Simulation summary

| compound | symmetry | method | average distance from Ag to its 14 nearest neighbors [Å] | average distance from Au to its 14 nearest neighbors [Å] |
|---|---|---|---|---|
| Mg4Ag2Au4InHg | P2/m | r²SCAN | 3.024 | 3.116 |